Calculated properties

| formula | system | functional | remark | result |
|---|---|---|---|---|
| near-interface oxygen vacancy in a-La2O3/a-HfO2 | 0.4 Å into the amorphous HfO2 from interface 2, at a site bonded to 3 Hf + 1 La | HSE06 hybrid DFT | one site in one model; a metastable level; the glass itself may hold the carrier; not converged with the cell's size; a lower structure may be missing; this method missed its lab check | thermodynamic charge-state transition energy (+2/+1) measured from the valence band top of amorphous La2O3 3.82 eV; conduction band minimum of amorphous La2O3 minus the (+2/+1) charge transition level 0.90 eV; thermodynamic charge-state transition energy (+2/+1) measured from the valence band top of amorphous HfO2 4.56 eV; conduction band minimum of amorphous HfO2 minus the (+2/+1) charge transition level 0.99 eV |
| 4H-SiC | Ti–C complex (Ti_{Si}–C_{i}), 4H polytype, charge -1, Cs symmetry, local vibrational mode: the 3rd highest of 3, mostly of atoms other than the defect's C, in a phonon gap | r2SCAN meta-GGA | - | squared amplitude of the normalized mass-weighted eigenvector on a C atom close to the defect 0.34; E_kin(atom)/E_kin(mode) for one C at 1.38 Å from the defect C 0.23; fraction of the mode's kinetic energy on a Ti atom 1.92 Å from the defect's C atom 0.07; fraction of the mode's kinetic energy on a nearby Si atom (larger contribution of 2 such atoms) 0.07; squared amplitude of the normalized mass-weighted eigenvector on a nearby Si atom (smaller value of 2 such atoms) 0.07; KE(defect C)/KE(mode) 0.05 |